[PBEsol] InScN2 (P3m1): elastic stiffness constant C33 = 157.7 GPa, elastic stiffness constant C44 = 48.30 GPa